orthorhombic Cd1 N2 Si1 (space group Pna21) by PBEsol with ACBN0's U's -> average p-shell U value of the most electronegative anion from the ACBN0 functional 5.0 eV